Cd2Zn3S3Te2 (Cm) by PET-OMat-S (machine-learned potential) → bulk modulus K 50 GPa
Ge2HfIr (No. 129) by PBEsol → E_f -0.58 eV/atom
ordered Ga0.75Al0.25Sb0.5As0.5 (No. 42) by PET-OMat-S (machine-learned potential) → E_f -0.23 eV/atom
MgZnSe2 (R3m), +3% biaxial strain in the (0001) plane by r2SCAN → theoretical min. direct gap 1.867 eV